DFT results

Calculations on corundum-type Mg4Ta2O9 (P-3c1) with r2SCAN+rVV10 yield an E_f of -3.16 eV atom⁻¹. Calculations on K2Ni9In7Sb4 (R-3m) with r2SCAN+rVV10 yield a bulk modulus B of 59 GPa. With DFT (r2SCAN), we obtain for Ga7TcSi8O28 (P1) an E_f of -2.49 eV atom⁻¹. With DFT (r2SCAN), we obtain for V3Ni2Si (Fd-3m, cubic) a bulk modulus B of 199 GPa. With DFT (r2SCAN), we obtain for PtInSn (P4/mbm, tetragonal) a bulk modulus B of 112 GPa. With DFT (r2SCAN), we obtain for Nb2MoGe2 (P4/mbm, tetragonal) a magnetic moment of 0.00 μ_B/atom. With DFT (r2SCAN), we obtain for KHf8C2N8 (P2/m, monoclinic) (non-spin-polarized) a mean atomic volume of 14.1 Å^3/atom. With DFT (PBEsol), we obtain for Ti4C3N (Pm-3m, cubic) a bulk modulus B of 279 GPa. Calculations on the H_{i} defect in LaB3C3 (Pm-3n, cubic) with the study of a defect (r2SCAN, against HSE06's band edges) yield an energy of formation of the defect with the Fermi energy at the gap centre, in the growth limit that favours it of 2.49 eV. Calculations on AgAlTe2 (I-42d) with hybrid DFT (HSE06) yield a hole Fermi surface complexity factor (HSE06) of 0.9, a mh* in the lightest direction (HSE06) of 0.36 m_0, a mh* in the heaviest direction (HSE06) of 0.64 m_0, a HSE06 minimum direct VB1–VB2 splitting near the VBM of 0.10 eV, an assured Nv*K* for holes (HSE06) of 0.9 and an assured hole density-of-states effective mass (HSE06) of 0.47 m_0. With r2SCAN+rVV10, we obtain for Mg6AsPN2 (Imm2, orthorhombic) a magnetic moment of 0.00 μ_B/atom. With a learned potential, on a structure that the potential relaxed and DFT didn't, we obtain for Mg3In2Si3O12 (Pnma, orthorhombic) a MLIP-relaxed volume (no DFT relaxation) of 11.31 Å^3/atom, an E_f (MLIP energy and geometry, not DFT-relaxed) of -2.880 eV atom⁻¹ and an energy relative to competing phases from a machine-learning potential, on a geometry optimized with the potential but not with DFT of 24 meV atom⁻¹. With DFT (r2SCAN), we obtain for the (11-20) surface plane of Ag5Sb4O12 (R3m, rhombohedral) a surface formation energy of 0.87 J m⁻². Calculations on vanadium(IV) oxide sulfate (Cc, monoclinic) with r2SCAN+U+rVV10 yield a modulus of rigidity of 53 GPa and an E-modulus of 131 GPa. Calculations on interstitial H in Ag2CdSnTe2Se2 (Fmm2) with r2SCAN+rVV10, against HSE06's band edges yield a H⁺ interstitial formation energy at the valence band edge of 1.16 eV. Calculations on the V_{N}⁰ defect in Gd3Ni2B2N3 (I4/mmm, tetragonal) with DFT (r2SCAN) yield a change in total cell magnetization due to one vacancy of 1.42 Bohr magnetons. With DFT (r2SCAN), we obtain for lutetium scandate (R-3, rhombohedral) a modulus of rigidity of 81 GPa and an E-modulus of 210 GPa. Calculations on Sm18Si4As17 (P-3m1, trigonal) (wavelength: 633, thickness: 10) with r2SCAN, from the optical spectrum yield an intraband plasma frequency of 1.90 eV. With DFT (r2SCAN), we obtain for BaCaMgWO6 (P1, triclinic) a theoretical density of 6.38 g/cm^3 and a cohesive energy of 6.04 eV atom⁻¹. Calculations on YCu2ScTe2Se2 (P3m1) with hybrid DFT (HSE06) yield a mean atomic volume of 25.3 Å^3/atom. Calculations on MgZnNiO3 (P3m1, trigonal) with hybrid DFT (HSE06) (remark: the magnetic order is undecided) yield a maximum local magnetic moment of 1.71 Bohr magnetons, a spontaneous magnetization of 0.00 T and an E(lowest non-FM order) − E(FM) of 0.0 meV per magnetic atom. Calculations on ZrTa2B4As2 (Immm) with DFT (r2SCAN) yield a theoretical density of 8.93 g/cm^3, a cohesive energy of 6.40 eV atom⁻¹ and a density of states at the Fermi level of 0.359 per eV per atom. Calculations on Li2Sr2IF5 (P4/nmm) with hybrid DFT (HSE06) yield a calculated energy band gap of 5.25 eV. Calculations on Y5MnSi3 (Pbcm, orthorhombic) with DFT (r2SCAN) yield an E_f of -0.53 eV atom⁻¹.